Simulation summary

Compound	Space group	Functional	Result	measured
manganese germanide (MnGe$_{53}$)	F$\bar{4}$3m	DFT-r2SCAN	volumetric mass density 5.24 g/cm^3; energy relative to competing phases 29 meV/atom; cohesive energy per atom 3.84 eV per atom; total density of states (TDOS) at E$_F$ 0.05 per eV per atom	-
copper ruthenium molybdenum oxide (Cu$_{16}$RuMo$_7$O$_{32}$)	P1	DFT-r2SCAN	volumetric mass density 5.29 g/cm^3; energy relative to competing phases 60 meV/atom; cohesive energy per atom 4.85 eV per atom	-
Sc-Zr-In compound Sc$_3$Zr$_2$In$_3$	P6$_3$/mcm	DFT-r2SCAN	volumetric mass density 5.78 g/cm^3; energy relative to competing phases 67 meV/atom; cohesive energy per atom 4.22 eV per atom; total density of states (TDOS) at E$_F$ 1.15 per eV per atom	-
Li16MgFe8B7O32	P1	DFT-HSE06	volumetric mass density 3.16 g/cm^3; energy relative to competing phases 69 meV/atom	-
SrYO	C2/m	r²SCAN+rVV10	volumetric mass density 3.29 g/cm^3; energy relative to competing phases 77 meV/atom; cohesive energy per atom 5.15 eV per atom; total density of states (TDOS) at E$_F$ 0.68 per eV per atom	-
cubic VN	-	DFT-r2SCAN	volumetric mass density 6.05 g/cm^3; energy relative to competing phases 132 meV/atom; cohesive energy per atom 5.95 eV per atom; total density of states (TDOS) at E$_F$ 0.80 per eV per atom	density 6.1 g/cm³ (face-centred cubic), cohesive energy 6.395 eV per atom (NaCl type)
potassium copper sulfide (KCu$_4$S$_3$)	P4/mmm	DFT-r2SCAN	volumetric mass density 4.68 g/cm^3; energy relative to competing phases 3 meV/atom; cohesive energy per atom 3.68 eV per atom; total density of states (TDOS) at E$_F$ 0.42 per eV per atom	density 4.565 g/cm³ (tetragonal, X-ray density)
strontium lanthanum copper sulfide (SrLaCuS$_3$)	Cmcm	DFT-r2SCAN	volumetric mass density 4.49 g/cm^3; energy relative to competing phases 33 meV/atom; cohesive energy per atom 5.03 eV per atom	-
niobium iridium germanide (NbIrGe)	Pnma	DFT-r2SCAN	volumetric mass density 12.70 g/cm^3; energy relative to competing phases 141 meV/atom; cohesive energy per atom 6.38 eV per atom; total density of states (TDOS) at E$_F$ 0.20 per eV per atom	-
Pd4Zn3Al	I4/mmm	DFT-r2SCAN	volumetric mass density 9.62 g/cm^3; energy relative to competing phases 12 meV/atom; cohesive energy per atom 3.71 eV per atom; total density of states (TDOS) at E$_F$ 0.38 per eV per atom	-
In$_7$Ga$_{24}$AsO$_{48}$	Cm	B3LYP	volumetric mass density 5.61 g/cm^3; energy relative to competing phases 106 meV/atom	-
yttrium zirconium oxide (Y$_6$ZrO$_{12}$)	R$\bar{3}$	DFT-r2SCAN	volumetric mass density 5.17 g/cm^3; cohesive energy per atom 6.98 eV per atom	-
G-phase Hf$_6$Co$_{16}$Si$_7$	-	DFT-r2SCAN	volumetric mass density 10.17 g/cm^3; energy relative to competing phases -64 meV/atom; cohesive energy per atom 5.66 eV per atom; total density of states (TDOS) at E$_F$ 0.39 per eV per atom	-
niobium chromium carbide (Nb$_2$Cr$_2$C$_3$)	Cmcm	DFT-r2SCAN	volumetric mass density 7.14 g/cm^3; energy relative to competing phases 183 meV/atom; cohesive energy per atom 6.29 eV per atom; total density of states (TDOS) at E$_F$ 0.38 per eV per atom	-
thallium tin bromide (Tl$_6$SnBr$_8$)	Fm$\bar{3}$m	r²SCAN+rVV10	volumetric mass density 5.78 g/cm^3; energy relative to competing phases 54 meV/atom; cohesive energy per atom 2.85 eV per atom	-
VMn	Pm-3m	DFT-r2SCAN	volumetric mass density 6.68 g/cm^3; energy relative to competing phases -53 meV/atom; cohesive energy per atom 4.17 eV per atom; total density of states (TDOS) at E$_F$ 0.62 per eV per atom	-
CaIn3	P63/mmc	r²SCAN+rVV10	volumetric mass density 6.29 g/cm^3; energy relative to competing phases 40 meV/atom; cohesive energy per atom 2.95 eV per atom; total density of states (TDOS) at E$_F$ 0.37 per eV per atom	-
LuAuO2	R-3m	DFT-r2SCAN	volumetric mass density 10.74 g/cm^3; energy relative to competing phases 58 meV/atom; cohesive energy per atom 5.78 eV per atom	-
tantalum cobalt carbide (Ta$_4$CoC$_2$)	Cmcm	DFT-r2SCAN	volumetric mass density 14.49 g/cm^3; energy relative to competing phases 45 meV/atom; cohesive energy per atom 7.95 eV per atom; total density of states (TDOS) at E$_F$ 0.52 per eV per atom	-
magnesium aluminum titanium oxide (Mg$_2$Al$_2$Ti$_5$O$_{15}$)	C2/m	DFT-r2SCAN	volumetric mass density 3.88 g/cm^3; energy relative to competing phases 79 meV/atom; cohesive energy per atom 6.40 eV per atom	-
Sc-Al compound Sc$_3$Al	P6$_3$/mmc	DFT-r2SCAN	volumetric mass density 3.08 g/cm^3; energy relative to competing phases -13 meV/atom; cohesive energy per atom 4.21 eV per atom; total density of states (TDOS) at E$_F$ 0.84 per eV per atom	-
In$_{36}$ReTe$_{18}$Se$_{17}$	P3m1	r²SCAN+rVV10	volumetric mass density 5.78 g/cm^3; energy relative to competing phases 79 meV/atom; cohesive energy per atom 3.15 eV per atom	-
zirconium nitride (Zr$_4$N)	Cmce	DFT-r2SCAN	volumetric mass density 6.44 g/cm^3; energy relative to competing phases -2 meV/atom; cohesive energy per atom 6.34 eV per atom; total density of states (TDOS) at E$_F$ 0.55 per eV per atom	-
triclinic CuV$_2$O$_6$	-	r²SCAN+rVV10	volumetric mass density 4.52 g/cm^3; energy relative to competing phases -20 meV/atom; cohesive energy per atom 5.62 eV per atom	-
Be$_2$Ge$_2$AsP$_3$	C2	DFT-r2SCAN	volumetric mass density 3.81 g/cm^3; energy relative to competing phases 4 meV/atom; cohesive energy per atom 3.86 eV per atom	-
dysprosium erbium sulfide (Dy$_3$Er$_2$S$_6$)	C2/m	DFT-r2SCAN	volumetric mass density 6.87 g/cm^3; energy relative to competing phases 3 meV/atom; total density of states (TDOS) at E$_F$ 0.34 per eV per atom	-
hafnium tantalum carbide (HfTa$_3$C$_4$)	Pm$\bar{3}$m	DFT-r2SCAN	volumetric mass density 14.01 g/cm^3; energy relative to competing phases 12 meV/atom; cohesive energy per atom 8.37 eV per atom; total density of states (TDOS) at E$_F$ 0.27 per eV per atom	-
BiGa26N27	Fm-3m	r²SCANh	volumetric mass density 7.69 g/cm^3; energy relative to competing phases 542 meV/atom	-
Mg2NiIrO6	R3	DFT-r2SCAN	volumetric mass density 6.50 g/cm^3; energy relative to competing phases 64 meV/atom; cohesive energy per atom 4.95 eV per atom	-
CsCOF3	P21/c	r²SCAN+rVV10	volumetric mass density 3.54 g/cm^3; energy relative to competing phases -21 meV/atom; cohesive energy per atom 4.52 eV per atom	-
rubidium oxide (Rb$_5$O$_2$)	C2/m	r²SCAN+rVV10	volumetric mass density 2.54 g/cm^3; energy relative to competing phases 41 meV/atom; cohesive energy per atom 2.33 eV per atom; total density of states (TDOS) at E$_F$ 0.25 per eV per atom	-
YbRhSn	P-62m	r²SCAN+rVV10	volumetric mass density 10.67 g/cm^3; energy relative to competing phases 13 meV/atom; cohesive energy per atom 4.68 eV per atom; total density of states (TDOS) at E$_F$ 0.96 per eV per atom	-